First-principles data

| Crystal | System | Method | Remark | Result |
|---|---|---|---|---|
| HCOOH(ads) → HCO(ads) + OH(ads) on Cl-covered Mo(321), initial Cl coverage 7.2 atoms nm⁻² | simulation cell of 1.11 nm² in the surface plane | harmonic transition-state theory on rev-vdW-DF2 | this method missed its lab check on clean surfaces' barriers; the layer rearranges into a higher form than its reference, and a lower one may exist | log₁₀ of the forward rate constant k<sub>f</sub> (s⁻¹) at 200 °C 8.6; log₁₀ of the forward rate constant k<sub>f</sub> (s⁻¹) at 300 °C 9.4; log₁₀ of the forward rate constant k<sub>f</sub> (s⁻¹) at 400 °C 9.9 |
| cyclo[C(CHC)CH(O)CHCHCH]_ad + O_ad → cyclo[C(CHC)CH(O)CHCCH]_ad + OH_ad on the (100) surface of Rh | - | harmonic transition-state theory on r2SCAN+rVV10//rev-vdW-DF2 | the same calculation in rev-vdW-DF2 missed its lab check on barriers | 200 °C forward rate constant per site at unit coverages, log10(k/s⁻¹) -2.0; 300 °C forward rate constant per site at unit coverages, log10(k/s⁻¹) 0.6; 400 °C forward rate constant per site at unit coverages, log10(k/s⁻¹) 2.4; log₁₀(k_−1/s⁻¹), reverse step, per site with θ = 1 for each reacting adsorbate, T = 300 °C 4.7 |
| decomposition of surface-bound CH<sub>3</sub>C(O)<sub>2</sub>CHC(CH<sub>2</sub>)O to surface-bound CH<sub>3</sub>C(O)<sub>2</sub>CHC(CH)O and hydrogen adatom on Ir(100) | - | harmonic transition-state theory on RPBE//rev-vdW-DF2 | - | log₁₀ of the forward rate constant k<sub>f</sub> (s⁻¹) at 200 °C 7.6; log₁₀ of the forward rate constant k<sub>f</sub> (s⁻¹) at 300 °C 8.6; log₁₀ of the forward rate constant k<sub>f</sub> (s⁻¹) at 400 °C 9.3; log₁₀(k_−1/s⁻¹), reverse step, per site with θ = 1 for each reacting adsorbate, T = 300 °C 7.0 |
| H<sub>2</sub>O* → OH* + H*, Ru(0001), 3.1 Me-amd nm⁻² precoverage | 1.59 nm² cell, Me-amd: N,N'-dimethylacetamidinate | harmonic transition-state theory on RPBE//rev-vdW-DF2 | - | log₁₀ of the forward rate constant k<sub>f</sub> (s⁻¹) at 200 °C 8.9; log₁₀ of the forward rate constant k<sub>f</sub> (s⁻¹) at 300 °C 9.6; log₁₀ of the forward rate constant k<sub>f</sub> (s⁻¹) at 400 °C 10.1; log₁₀(k_−1/s⁻¹), reverse step, per site with θ = 1 for each reacting adsorbate, T = 300 °C 7.6 |